amorphous Al2O3/bixbyite In2O3(001) heterostructure containing a near-interface Zn_In center with extra H, at a depth of 3.9 Å from interface 1 in bixbyite In2O3
functional: r2SCAN meta-GGA
remark: one site in one model; not checked against measurements
binding energy (positive if bound) relative to interstitial H 7.3 Å into the bixbyite In2O3 (Fermi level at the VBM of bixbyite In2O3): 0.50 eV
binding energy (positive if bound) relative to interstitial H 7.3 Å into the bixbyite In2O3 (Fermi level at mid-gap of bixbyite In2O3): 0.75 eV
binding energy (positive if bound) relative to interstitial H 7.3 Å into the bixbyite In2O3 (Fermi level at the CBM of bixbyite In2O3): 0.75 eV